First-principles data

| Compound | Space group | Case | Functional | Remark | E_form [eV] |
|---|---|---|---|---|---|
| TiAu9 | C2/m | neutral Au vacancy (site 1 of 5), 30-atom cell, Au-rich | MACE-MPA-0 (machine-learned potential) | - | 0.42 |
| BiCu6O8 | Fm-3m | neutral Bi self-interstitial, 30-atom cell, from the pure elements | SevenNet-0 (machine-learned potential) | - | -0.21 |
| MnPd5Bi | P4/mmm | neutral Mn vacancy, 28-atom cell, from the pure elements | SevenNet-0 (machine-learned potential) | - | 1.82 |
| CuTi3 | Pm-3n | neutral interstitial C atom, 32-atom cell, Ti-rich | SOGGA | doubtful: it includes the strain energy of another functional's geometry | 0.24 |